DFT results

HSE06 on r2SCAN geometries gives an O atom (neighbours Ga at 1.90 Å (which has 3 O), Zn at 1.97 Å (4 O), In at 2.19 Å (5 O), In at 2.32 Å (5 O); 2.32 Å from the defect) at an O vacancy (charge +1; the missing O was bonded to 1 In, 1 Ga and 2 Zn; nearest metals Ga at 1.6 Å, In at 2.1 Å, Zn at 2.5 Å, Zn at 2.5 Å and Zn at 3.7 Å) in a-InGaZnO4 model prepared by cooling at 3 K/ps (remark: a learned potential made the glass; this form is never the stable one in HSE06) a s contribution to the local spin moment in the PAW sphere of 0.008 electrons and an on-site p spin magnetisation within the PAW radius of 0.050 electrons.
LAK on r2SCAN geometries gives an H atom (neighbours Zn at 1.90 Å (which has 4 O), In at 2.08 Å (5 O), In at 2.44 Å (5 O); nearest O at 2.27 and 2.30 Å) with the most spin in its sphere at interstitial H (charge 0; as H on metal; nearest metals Zn at 1.9 Å, In at 2.1 Å, In at 2.4 Å, Zn at 2.8 Å and In at 3.3 Å) in amorphous mixed oxide of indium, gallium and zinc in the atomic proportions 3:1:2 (remark: a learned potential made the glass; the structure isn't a minimum in HSE06; this form is never the stable one in HSE06) a s contribution to the local spin moment in the PAW sphere of 0.192 electrons.